DFT results

With PBEsol, we obtain for Ba$_2$MnO$_4$ (I4/mmm) a net magnetization of 0.0 μ_B/atom. With HSE06+D3(BJ), we obtain for C$_{10}$H$_8$Br$_2$Cl$_2$Sb$_2$Pt (P-1) a ΔE$_f$ of 0.1 eV atom⁻¹. With PBEsol+D3(BJ), we obtain for ordered In$_{0.125}$Al$_{0.875}$As (Pmm2) (remark: doubtful) a directionally averaged hole effective mass (harmonic mean) of 0.228 m_0. Calculations on SrAl2O4 (P21/m) with HSE06 yield a mass per unit volume of 4.399 g cm⁻³, a ⟨d$_{NN}$⟩ of 1.970 Å, a lattice parameter a of 5.614 Å, a b of 3.839 Å, a c of 7.339 Å and a conventional-cell β of 101.1 °. With PBEsol, we obtain for Pd$_5$V (Cmmm) (-2.4% biaxial strain parallel to (100), zero out-of-plane strain) a D(E) averaged from about 0.2 eV below to about 0.2 eV above E$_F$ of 0.994 states/eV per atom, a spin polarization ratio near the Fermi energy of 11.30 %, a maximum site-projected spin moment of 0.234 μB, an E$_{strain}$ of 25.34 meV/atom and an avg. in-plane stress (+ = tension) of -12.62 GPa. With r²SCAN+D3(BJ)-ATM+SOC, we obtain for Ag$_2$F$_2$SeSr$_2$Te (Cm) (remark: doubtful: it includes the strain energy of another functional's geometry) a ΔE$_f$ of -2.2 eV atom⁻¹. With MACE-MPA-0 (machine-learned potential), we obtain for Bi$_2$Li$_3$Pr (P-3m1) a ΔE$_f$ of -0.7 eV atom⁻¹. With rSCAN, we obtain for Cu$_3$In$_3$Ni$_2$Pd$_4$ (P3m1) (remark: doubtful: it includes the strain energy of another functional's geometry) a ΔE$_f$ of -0.2 eV atom⁻¹. With mTASK, we obtain for Cs2PtF5 (P4/mmm) (remark: doubtful: the k-mesh, or the interpolation on it, may be too coarse) a 589 nm reflectivity of 71.75 %, an index of refraction at 589 nm of 0.108 and a k (589 nm) of 0.547. Calculations on Cs2Na2HgSb2 (R-3m) with PET-MAD-S 1.6 (machine-learned potential) yield a mean atomic volume of 45 Å³/atom. With HSE06, we obtain for NbSSe$_5$Ti$_2$ (P3m1) (+1% biaxial strain parallel to (0001)) a calculated VBM–CBM gap of 0.0 eV. With HSE06, we obtain for Rh2O3(II)-type Fe$_2$O$_3$ (-2.25% biaxial strain parallel to (100), zero out-of-plane strain) a maximum site-projected spin moment of 4.257 μB. In the lab, unstrained Fe2O3 (α, corundum, R-3c) shows an ordered moment of 5 μB (for Fe, approximate, neutron diffraction). Calculations on CsO$_4$Rb$_2$Rh (I-4m2) with PBEsol yield a D(E) averaged from about 0.2 eV below to about 0.2 eV above E$_F$ of 0.501 states/eV per atom, a spin polarization ratio near the Fermi energy of 99.30 % and a maximum site-projected spin moment of 0.900 μB. With PBEsol+SOC, we obtain for F$_{34}$Fe$_7$Sn$_7$ (C2/m) (in the Fe$_7$Pb$_7$F$_{34}$ lattice) a maximum site-projected spin moment of 4.115 μB and a maximum absolute m$_{orb}$ over all atomic sites of 0.131 μB. With PBE0, we obtain for AuTaBr6 (R-3) a calculated VBM–CBM gap of 2.3 eV. Calculations on Ca2Ag2PbSn3 (Cm) (at 0.5 GPa) with PBEsol yield a Θ$_D$ (elastic) of 183.2 K. Calculations on Mg$_2$S$_4$Si (P-3m1) (uniaxial strain ∥ [11-20]: -1%) with SCAN+rVV10 yield a directionally averaged hole effective mass (harmonic mean) of 1.698 m_0. With PBEsol+DMFT, we obtain for ScMnPt2 (P4/mmm) a maximum long-time d-shell magnetic moment in the paramagnetic phase of 3.654 μB and a max. instantaneous d moment of 3.784 μB. Calculations on CoMn$_3$ (P4/nmm) with PBEsol+DMFT yield a maximum long-time d-shell magnetic moment in the paramagnetic phase of 0.659 μB, a max. instantaneous d moment of 2.151 μB and a quasiparticle mass enhancement of 1.733. With PBEsol+SOC, we obtain for β-USi2 (P6/mmm) (+3% biaxial strain in the (10-10) plane) a D(E) averaged from about 0.2 eV below to about 0.2 eV above E$_F$ of 1.861 states/eV per atom, a maximum site-projected spin moment of 1.002 μB and a maximum absolute m$_{orb}$ over all atomic sites of 1.459 μB. With PET-OMat-S (machine-learned potential), we obtain for BCo$_6$Pb$_2$ (P-62m) a stiffness matrix element C44 of 32.00 GPa and a Hill-averaged Poisson ratio of 0.422. With MACE-MPA-0 (machine-learned potential), we obtain for ordered ZnS$_{0.75}$Se$_{0.25}$ (P-4m2) a stiffness matrix element C44 of 43.13 GPa, a Hill-averaged Poisson ratio of 0.305, a polycrystalline longitudinal elastic wave velocity v$_l$ of 4.962 km s⁻¹, a v$_t$ (polycrystal) of 2.627 km s⁻¹ and a Θ$_D$ (elastic) of 316.6 K. Calculations on O$_3$RuSb (Pm-3m) with revTPSS (remark: doubtful) yield a D(E) averaged from about 0.2 eV below to about 0.2 eV above E$_F$ of 0.691 states/eV per atom, a spin polarization ratio near the Fermi energy of -47.77 % and a maximum site-projected spin moment of 0.759 μB. Calculations on ordered Hf$_{0.5}$Zr$_{1.5}$MoSi$_2$ (Amm2) (+2% biaxial strain parallel to (001)) with rMS-RPBEl yield a D(E) averaged from about 0.2 eV below to about 0.2 eV above E$_F$ of 0.372 states/eV per atom.